According to PBE0-D3(BJ), the gas-phase reaction TiF2(OH)2 → TiF2(OH) + OH (remark: not checked against measurements) has a bond dissociation enthalpy at 298 K of 431.0 kJ/mol and a reaction entropy at 298 K and 1 bar of 149 J/(mol K).